{"formula": "ordered Mg0.2Hg0.6Zn0.2Te", "sg": "Imm2", "case": "(100) biaxial strain, ε = +0.75%", "xc": "PET-OMAD-S (machine-learned potential)", "cell volume per atom [A^3/atom]": 33.2}